Q: What does PBEsol give for diffusion of the pair of substitutional W and a vacancy on Si sites in bulk C11b MoSi2 (remark: not checked against measurements)?
A: The activation energy for migration is 1.12 eV.

Q: What does r2SCAN+rVV10 give for the band of the symmetric Hf-O stretch of OH bonded to two Hf (mixed with the Hf-O stretch of OH bonded to Hf; one mode per cell) at the reacting site before the step O-H* + HfCl4 → O-HfCl3* + HCl on amorphous HfO2 with a surface OH density of 6.7 nm⁻² (supercell cross-section 1.2 nm²) (remark: one small patch, and a learned potential made the glass; less sure, as it couples to atoms that were held)?
A: The relative weight of the specified vibration in the band is 52 %.